[r²SCAN+SOC] CaZrPt₂Sn (I-4m2): formation energy from the elements = -0.93 eV per atom
[DFT-r2SCAN] InGaSSe (P63mc), +0.75% shear strain between [1-100] and [0001]: calculated band gap = 1.20 eV